Q: What does r2SCAN+rVV10 give for Ca6PdSb2 (space group P-62m)?
A: The quadrupole coupling size (Sb) is 5.79 MHz and the highest NQR line (Sb) is 1.74 MHz.

Task: estimate the r²SCAN result for Sc3CuZn2 (space group P4/mmm, tetragonal).
Answer: quadrupole coupling size (Zn) 0.350 MHz and highest NQR line (Zn) 0.105 MHz

Q: What does r2SCAN+rVV10 give for KNaMg2Sb2 (space group P4mm)?
A: The quadrupole coupling size (Na) is 0.162 MHz, the highest NQR line (Na) is 0.081 MHz, the field gradient Vzz (Mg) is 0.175 ×10²¹ V/m², the field gradient's asymmetry (Mg) is 0.42, the quadrupole coupling size (Mg) is 0.843 MHz and the highest NQR line (Mg) is 0.245 MHz.

Task: estimate the r2SCAN+rVV10 result for Ba2GaBiSb (space group Pmmn, orthorhombic).
Answer: quadrupole coupling size (Ga) 32.8 MHz, highest NQR line (Ga) 18.7 MHz, field gradient Vzz (Bi) 69.5 ×10²¹ V/m², field gradient's asymmetry (Bi) 0.17, quadrupole coupling size (Bi) 709 MHz and highest NQR line (Bi) 118 MHz

Task: estimate the r²SCAN result for NiZn2In (space group Cmcm, orthorhombic).
Answer: quadrupole coupling size (Zn) 14.4 MHz, highest NQR line (Zn) 4.11 MHz, field gradient Vzz (In) 19.1 ×10²¹ V/m², field gradient's asymmetry (In) 0.84, quadrupole coupling size (In) 356 MHz and highest NQR line (In) 55.7 MHz

Q: What does r²SCAN give for MgAg3ZnAl (space group Cmcm, orthorhombic)?
A: The quadrupole coupling size (Zn) is 2.25 MHz, the highest NQR line (Zn) is 0.650 MHz, the field gradient Vzz (Al) is -0.50 ×10²¹ V/m², the field gradient's asymmetry (Al) is 0.64, the quadrupole coupling size (Al) is 1.77 MHz and the highest NQR line (Al) is 0.497 MHz.

Q: What does r2SCAN+U give for NaCaCeF6 (space group P3, trigonal)?
A: The quadrupole coupling size (Ca) is 0.323 MHz and the highest NQR line (Ca) is 0.069 MHz.

Task: estimate the r²SCAN result for CaZr2S4 (space group Cmcm, orthorhombic).
Answer: quadrupole coupling size (Zr) 10.8 MHz and highest NQR line (Zr) 3.20 MHz

Task: estimate the r²SCAN result for K2MgO2 (space group Ibam, orthorhombic).
Answer: quadrupole coupling size (Mg) 9.42 MHz, highest NQR line (Mg) 2.75 MHz, field gradient Vzz (O) -1.48 ×10²¹ V/m², field gradient's asymmetry (O) 0.59, quadrupole coupling size (O) 0.918 MHz and highest NQR line (O) 0.260 MHz

Q: What does r2SCAN+rVV10 give for C14H8Cl4N2OS (space group P-1, triclinic)?
A: The quadrupole coupling size (S) is 34.1 MHz and the highest NQR line (S) is 18.7 MHz.

Q: What does r²SCAN give for CsNbF6 (space group R-3, rhombohedral)?
A: The quadrupole coupling size (Nb) is 13.3 MHz, the highest NQR line (Nb) is 2.22 MHz, the field gradient Vzz (F) is 3.34 ×10²¹ V/m² and the field gradient's asymmetry (F) is 0.24.

Task: estimate the r²SCAN result for Nb4CoGe (space group P4/mcc, tetragonal).
Answer: quadrupole coupling size (Co) 46.6 MHz, highest NQR line (Co) 9.98 MHz, field gradient Vzz (Ge) 11.4 ×10²¹ V/m², field gradient's asymmetry (Ge) 0.00, quadrupole coupling size (Ge) 53.9 MHz and highest NQR line (Ge) 8.98 MHz

Q: What does r2SCAN+rVV10 give for NaBiIn2Br6 (space group P2_1/c, monoclinic)?
A: The quadrupole coupling size (Bi) is 39.4 MHz, the highest NQR line (Bi) is 6.06 MHz, the field gradient Vzz (In) is 1.48 ×10²¹ V/m², the field gradient's asymmetry (In) is 0.93, the quadrupole coupling size (In) is 27.7 MHz and the highest NQR line (In) is 4.27 MHz.

Task: estimate the r²SCAN result for Y2Sc2Ge2O (space group I4/mmm, tetragonal).
Answer: quadrupole coupling size (O) 1.89 MHz and highest NQR line (O) 0.568 MHz

Task: estimate the r²SCAN result for SrCaAu2Al2 (space group P-3m1).
Answer: quadrupole coupling size (Ca) 0.221 MHz, highest NQR line (Ca) 0.047 MHz, field gradient Vzz (Al) 4.46 ×10²¹ V/m², field gradient's asymmetry (Al) 0.00, quadrupole coupling size (Al) 15.8 MHz and highest NQR line (Al) 4.75 MHz

Q: What does r²SCAN give for TaCr2B6 (space group P6/mmm, hexagonal)?
A: The quadrupole coupling size (Cr) is 5.74 MHz, the highest NQR line (Cr) is 2.87 MHz, the field gradient Vzz (B) is -0.53 ×10²¹ V/m², the field gradient's asymmetry (B) is 0.59, the quadrupole coupling size (B) is 0.519 MHz and the highest NQR line (B) is 0.274 MHz.

Task: estimate the r2SCAN+rVV10 result for C4H10Cl2N10Zn (space group C2/c, monoclinic).
Answer: quadrupole coupling size (Cl) 18.9 MHz and highest NQR line (Cl) 9.46 MHz

Q: What does r²SCAN give for Mn3InC (space group Pm-3m, cubic)?
A: The quadrupole coupling size (In) is 44.5 MHz, the highest NQR line (In) is 7.41 MHz, the field gradient Vzz (C) is -0.49 ×10²¹ V/m² and the field gradient's asymmetry (C) is 0.00.

Task: estimate the r2SCAN+rVV10 result for K3BiSc2Se6 (space group C2/m, monoclinic).
Answer: quadrupole coupling size (Sc) 1.82 MHz and highest NQR line (Sc) 0.389 MHz

Task: estimate the r²SCAN result for Ca2Pt3InAl4 (space group P-4m2, tetragonal).
Answer: quadrupole coupling size (In) 108 MHz and highest NQR line (In) 18.0 MHz

Q: What does r²SCAN give for CaRhAsO6 (space group P-31c, trigonal)?
A: The quadrupole coupling size (O) is 4.91 MHz and the highest NQR line (O) is 1.31 MHz.

Task: estimate the r2SCAN+rVV10 result for Cs2Gd6N2Te7 (space group C2/m, monoclinic).
Answer: quadrupole coupling size (N) 0.797 MHz and highest NQR line (N) 0.791 MHz

Task: estimate the r2SCAN+rVV10 result for SrCoSi (space group P4/nmm, tetragonal).
Answer: quadrupole coupling size (Co) 28.9 MHz, highest NQR line (Co) 6.18 MHz, field gradient Vzz (Si) 1.62 ×10²¹ V/m² and field gradient's asymmetry (Si) 0.00

Task: estimate the r2SCAN+rVV10 result for C4H12GaNO (space group P2_1/c, monoclinic).
Answer: quadrupole coupling size (Ga) 74.7 MHz, highest NQR line (Ga) 39.9 MHz, field gradient Vzz (O) 25.8 ×10²¹ V/m², field gradient's asymmetry (O) 0.29, quadrupole coupling size (O) 16.0 MHz and highest NQR line (O) 4.71 MHz